With LAK on r2SCAN geometries, we obtain for an O atom (bonded to 1 In, 1 Ga and 2 Zn at 1.94 to 2.20 Å) in amorphous phase of InGaZnO4 (3 K/ps quench) (defect-free, quenched sample 2) (remark: such values missed their lab check; a learned potential made the glass) a ¹⁷O quadrupolar coupling constant C_Q of -1.55 MHz.